First-principles data

## Ca4SeSF4 (Cmmm, No. 65)
WC results
average volume per atom: 17 A^3/atom

## InB3P2As2 (Amm2)
HSE06 results
remark: doubtful
calculated minimum direct band gap: 0.532 eV

## GeBi4Te7 (P-3m1, No. 164), uniaxial ε_[11-20] = -2.4%, ε_⊥ = 0
evGW0@PBEsol results
calculated minimum direct band gap: 0.705 eV
measured: unstrained GeBi4Te7 (P-3m1): band gap 0.21 eV (electrical resistivity)

## intermetallic YLa2Ga3 (P4/mmm, No. 123)
OFR2 results
calculated VBM–CBM gap: 0.0 eV